mBEEF run on BaMgO5Y2 [#71] finished: calculated lowest direct bandgap = 3.747 eV
HISS+SOC run on AuNa2O2Rb [#58], (001) surface plane, 10.1 Å thick layer finished: calculated lowest direct bandgap = 2.431 eV